| formula | space group | system | theory | result |
|---|---|---|---|---|
| Mn5Si | P-62m, No. 189 | neutral missing Mn atom (next to 10 Mn and 2 Si), 36-atom cell, Mn-rich | PET-OMat-S (machine-learned potential) | formation energy E_f 1.7 eV |
| Ta2Te3 | - | Se-on-Te substitution (site 1 of 3) in a sheet, 1 in 18 | r2SCAN meta-GGA | work function φ 4.5 eV |